DFT results

crystal & symmetry & system & theory & remark & result \\
\hline
gaseous Co(O)H & - & name: hydridooxocobalt & B2GP-PLYP-D3(BJ)//ωB97X-D3(BJ) & not checked against measurements & adiabatic ionization potential with rearrangement of the cation 6.87 eV; electron affinity at the fixed neutral geometry 1.98 eV; EA_ad 1.98 eV; anion vertical detachment energy 2.73 eV \\
Si & Fd-3m & O on an interstitial site at the Shockley partial with a 90° angle between Burgers vector and dislocation line, Burgers vector 1/6⟨112⟩, line along ⟨110⟩, glide plane (111), core structure: glide set, with the double-period reconstruction, one defect per 15.4 Å of line & r2SCAN & this method missed its lab check & defect–dislocation binding energy at EF = EV + 0.07 eV, positive for attraction 1.06 eV; defect–dislocation binding energy at EF = EV + 0.59 eV, positive for attraction 1.06 eV \\
gaseous RhCp(CO)(SMe2)⁻ & - & doublet, anion of: carbonyl(cyclopentadienyl)(dimethyl sulfide)rhodium & ωB97X-D3(BJ) & - & vibrational zero-point energy 4.541 eV \\
IrSi & Pnma & interstitial H, under 1 bar of H2, if no compound forms & RPBE on rescaled r²SCAN geometries & not checked against measurements & log₁₀ solubility of H (H/host atomic ratio) at 100 °C -12.7; log₁₀ solubility of H (H/host atomic ratio) at 400 °C -8.4; log₁₀ solubility of H (H/host atomic ratio) at 800 °C -6.4 \\
4H-SiC & - & Fe dopant on a C site, on the 2a site with 4 Si neighbours at a mean 1.89 Å & r²SCAN with HSE06 band edges & less sure for a partly filled d or f shell; the host's gap may be too narrow; this method missed its lab check & charge-state transition level (+2/+1) referenced to the VBM 1.06 eV; charge-state transition level (+2/+1) under the CBM 2.08 eV; charge-state transition level (+1/0) referenced to the VBM 1.73 eV; charge-state transition level (+1/0) under the CBM 1.41 eV \\
freestanding Hf0.5Zr0.5O2 membrane with (101) faces and 8 cation layers, derived from the polar oIII polymorph (Pca2_1) & - & polar axis c, Hf and Zr in alternate planes, with 1 × (Cl⁻ added on the positive face and H⁺ added on the negative face) per 37 Å² cell & HSE06 on r²SCAN+rVV10 geometries & not checked against measurements; sensitive to the arrangement of H & E_vac at the face with positive polarisation charge referenced to E_vac at the face with negative polarisation charge 1.46 eV; ΔIP vs. bare film (bulk VBM reference, mean of both surfaces) 0.09 eV \\
*CF3CCHC(CF2)O → *CF2CCHC(CF2)O + *F on theta-CuAl2(001) (Al-terminated) & - & - & rev-vdW-DF2 & this method missed its lab check; the barrier may be far too high, as the path may not begin at the reactant's lowest pose & reaction barrier measured from the adsorbed reactant 0.60 eV \\
amorphous indium gallium zinc oxide with an atomic ratio of In:Ga:Zn = 2:1:2 & - & O atom (bonded to 2 In and 2 Zn at 1.99 to 2.17 Å), defect-free, quenched sample 2 & r2SCAN & such values missed their lab check; a learned potential made the glass & nuclear quadrupole coupling constant C_Q of ¹⁷O -2.21 MHz; EFG asymmetry parameter η 0.36 \\
HfCl4 + Si2H6 → Hf(SiH3)Cl3 + SiH3Cl (silylation, gas phase) & - & - & ωB97X-D3(BJ) & - & reacting Hf-Cl bond length in reactant 1 2.31 angstrom; Mayer bond order of the reacting Hf-Cl bond in the first reactant 1.17; q(Hf) (Hirshfeld, reactant 1) 0.66 e; r_Si–Si (reacting bond, reactant 2) 2.33 angstrom; Mayer bond order (MBO) of the second reactant's reacting Si–Si bond 0.95; Hirshfeld atomic charge of Si at the reaction center in reactant 2 0.2 e \\
gas-phase fragmentation of the SbOBr⁻ anion to O⁻ and neutral SbBr & - & - & ωB97M-V//ωB97X-D3(BJ) & not checked against measurements & energy of dissociation at 0 K 4.86 eV \\
clean (-111) face of HfO2 in the monoclinic phase & - & F atom (bonded to Hf of the surface) of reacted SiF4 (split into F3Si (on Hf and O) and F (on Hf)), coverage 0.76 per nm² & PBEsol ΔSCF on r²SCAN+rVV10 geometries & its lab check passed, but had no case like this; other products may be lower & F 1s XPS peak position on a binding-energy scale zeroed at the adsorbate-free surface's vacuum level and calibrated with one measured line 689.28 eV \\
AlSb & - & interstitial Ti & DD-RSH-CAM & a lower state may be missing; a less sure level; this method missed its lab check on levels & emission bandwidth at room temperature for electron capture by a center of charge +2 0.19 eV \\
free-standing wurtzite (P6_3mc) AlN(10-10) slab with 3 cation layers & - & bare & r²SCAN+rVV10 & not checked against measurements; it may have no barrier to the lower form; only metastable & bulk-normalized polar displacement at the slab center (component along the bulk polarization) 107 %; mid-film cation–anion polar displacement (in-plane magnitude) 0.631 angstrom; mid-film cation–anion polar displacement (out-of-plane magnitude) 0.000 angstrom \\
surface reaction cyclo[CCCH2CHCHCHCHCH2](ads) → cyclo[CCCH2CHCHCHCHCH](ads) + H(ads) on IrAl(110) with mixed Al/Ir termination & - & - & RPBE//rev-vdW-DF2 & not checked against measurements & reaction energy for separately adsorbed reactants and products 0.20 eV \\
clean ruthenium (0001) surface & - & reaction [C4H9N]H* + Ru(EtCp)2 → [C4H9N]Ru(EtCp)* + EtCpH (Ru(EtCp)2 = bis(ethylcyclopentadienyl)ruthenium) at a full inhibitor layer of butylamine (bound by BuNH2 → C4H10N* + ½ H2; 2.5 per nm²), 1.57 nm² cell & r²SCAN+rVV10 & not checked against measurements & reaction energy to the adsorbed products, relative to the separated reactants 1.12 eV \\
180-degree domain wall lying in (010) in ferroelectric Pca21 ZrO2 & - & with the tetragonal pattern kept and the polar layers shifted by half a cell, at +1% biaxial strain across the polar axis & LDA on r²SCAN+rVV10 geometries & not checked against measurements & domain wall energy 279.7 mJ/m²; coherent domain-wall motion barrier per step, with O kept in its cation tetrahedron 59.8 mJ/m² \\
amorphous Si3N4 surface with 4.3 NH2 nm⁻² and 4.3 NH nm⁻² & - & (cyclopentadienyl)tris(dimethylamido)hafnium adsorbed on a full inhibitor layer of 2,2,6,6-tetramethyl-3,5-heptanedione (enol) (bound by Hthd + NH2* → C11H19O2* + NH3; 1.7 per nm²), less one molecule per cell,, 1.16 nm² cell, gas at 10 Pa & transition-state theory on ωB97M-V//r²SCAN+rVV10 & not checked against measurements; one patch of a glass that a learned potential made; the reference layer relaxed to a lower form; the slab has a lower form; with estimated vibrations & log10 θeq of the intact molecule at 250 °C, neglecting reactions -5.8 \\
NH3-mediated Mo–O bond scission in the MoO3 model cluster MoO2(OH)-OMoO2OH in water & - & 3 further explicit waters, etchant at 1 mol/L, a path on which the metal first binds the new group & r²SCAN-D4/SMD//B3LYP-D4 & this method missed its lab check; the metal has fewer neighbors than in many solids, so may react far more easily than its film; the metal may hold too few waters; ωB97M-V's barriers on metals are below measured ones; forms with a further bridge, which can be much lower, were left out & free energy of activation ΔG_act (25 °C, max. rise from reactants or any prior minimum) 75.4 kJ mol⁻¹; log10 of the per-bond transition state theory rate in s⁻¹ at 25 °C in 1 M etchant -0.4 \\
bare, unpassivated amorphous InGaZnO4 & - & surface O atom (bonded to Ga, and to Ti of the adsorbate; 0.3 Å above the adsorbate-free surface's top heavy atom) beside reacted Ti(NMe2)4 (split into C6H18N3Ti (on O and Zn) and C2H6N (on Ga)), coverage 0.86 per nm² & r²SCAN on r²SCAN+rVV10 geometries & one small patch, and a learned potential made the glass; other products may be lower & net Bader charge of the oxygen atom in the ground state -1.15 e; q_Bader(O) with the core hole (hole charge included) -0.72 e \\
dried amorphous SiO2, with strained, exposed Si and 1.4 free OH per nm² & - & O atom (bonded to C, and to Si of the surface) of intact adsorbed acetylacetone (enol), coverage 0.69 per nm² & r²SCAN on r²SCAN+rVV10 geometries & one small patch, and a learned potential made the glass; the surface is metastable, as it has a lower form; at best metastable, as a reacted form is lower & net Bader charge of the oxygen atom in the ground state -1.37 e; q_Bader(O) with the core hole (hole charge included) -0.80 e; extra electrons in the adsorbate's Bader volumes with the core hole relative to the ground state (overestimate of charge transfer) 0.16 \\
gas-phase dissociation GeCl2(SMe2) → GeCl(SMe2) + Cl & - & - & ωB97M-V//ωB97X-D3(BJ) & not checked against measurements & BDE(0 K) 4.05 eV \\
[Ag(C2H4NO2)(H2O)3] in water & - & distorted seesaw, singlet, ligand bound by 1 amine N; ligand, in any protonation state: glycinate & ωB97M-V/SMD//B3LYP-D4 with no outer waters & - & highest occupied MO energy -9.258 eV; energy of the lowest unoccupied molecular orbital (which may be diffuse) 0.503 eV; implicit solvation energy -159.5 kJ mol⁻¹; total dipole moment 13.11 D \\
NbI(g) + e⁻ → Nb⁻(g) + I(g) & - & - & PBE0-D3(BJ)//ωB97X-D3(BJ) & not checked against measurements; includes a large, rough spin-orbit shift; an atom's spin-orbit lowering may be too small & Eth (thermochemical, 0 K) 2.68 eV \\
gaseous Zr(NMe2)2 & - & - & PBE0-D3(BJ) & a ground state's spin is unsure & distance from the central Zr to the ligand N atom 2.000 angstrom; central Zr atomic charge from intrinsic atomic orbitals 0.53 e; net Bader charge on the Zr center 1.20 e \\
oxygen vacancy in TaN(001)/a-Al2O3/TaN(001) stack with 4.8 extra O atoms per nm² & - & 3.7 Å from the electrode's outer plane at interface 2, in the amorphous Al2O3, at a site bonded to 3 Al, 8.0×10¹³ per cm² & HSE06 & one site in one model & number of electrons donated to the metal gate by the defect, Bader partitioning 0.98; shortest distance across the vacancy, Al-Al 4.28 angstrom \\
Al(CH3)2* + CoCl2* → Al(CH3)2Cl* + CoCl* step on the (110) surface of CoAl with mixed Al/Co termination & - & - & rev-vdW-DF2 & the saddle has no imaginary mode on a rigid slab; close to its periodic image, so may depend on the cell's size; a lower path, on which other bonds change too, may exist; the barrier may be too low, as DFT didn't follow the whole path & breaking Co-Cl bond distance at the TS 3.01 angstrom; Al-Cl bond length in the transition state (forming bond) 2.41 angstrom; net adsorbate charge at the transition state from Bader analysis -0.84 e; E_ZPE(TS) − E_ZPE(IS) 0.01 eV \\
an isolated pair of neutral Cl and Ir atoms & - & lowest electronic state found, head-on collision, by centre-of-mass energy & scalar-relativistic r²SCAN & not checked against measurements; lacks spin-orbit coupling, which matters here & apsis of the collision at 1 eV 1.660 angstrom; apsis of the collision at 3 eV 1.602 angstrom; apsis of the collision at 10 eV 1.472 angstrom; apsis of the collision at 30 eV 1.291 angstrom; apsis of the collision at 100 eV 1.053 angstrom \\
amorphous In-Zn mixed oxide with a molar In-to-Zn ratio of 1:1 & - & O atom (bonded to 2 In and 2 Zn; 2.69 Å from the defect) at an O vacancy (charge 0; the missing O was bonded to 4 In; nearest metals In at 1.7 Å, In at 2.2 Å, In at 2.3 Å, In at 2.6 Å and Zn at 3.1 Å) & r2SCAN & not checked against measurements; a learned potential made the glass; includes a lasting rearrangement of the glass; with the core hole its sign may differ & O 1s XPS binding energy shift (initial-state approximation) referenced to the mean of all O sites in the defect-free film 0.51 eV; initial-state ΔBE(O 1s) vs. the same atom without the defect 0.09 eV \\
Al2O3/Si(001) stack & - & O atom (bonded to 3 Al at 1.75 to 1.85 Å; 7.1 Å into the amorphous Al2O3 from the interface) in a stack & r²SCAN ΔSCF on HSE06 geometries & atoms' shifts narrowly missed their lab check; one small model of the interface & O 1s BE shift (reference: mean peak position inside the amorphous Al2O3 film) 0.43 eV \\
the gas-phase dissociative ionization e⁻ + NbCl4(SMe) → NbCl4 + SMe⁺ + 2 e⁻ & - & - & ωB97M-V//ωB97X-D3(BJ) & not checked against measurements & Eth (thermochemical, 0 K) 11.08 eV \\
gas-phase dissociative electron attachment e⁻ + SiH2(nBu) → SiH(nBu) + H⁻ & - & - & r²SCAN-D4//ωB97X-D3(BJ) & not checked against measurements & Eth (thermochemical, 0 K) 2.35 eV \\
a regular Si-N bond near the interface of nitrided SiO2 on 4H-SiC(11-20) & - & 0.8 Å into the 4H-SiC from interface 1, total charge 0, reaction: Si-N + H2 → Si-H + H-N & HSE06 & one path at one site in one model; not checked against measurements & forward energy barrier 2.03 eV; activation energy of the reverse reaction 0.99 eV; ΔE = E_final − E_initial 1.04 eV \\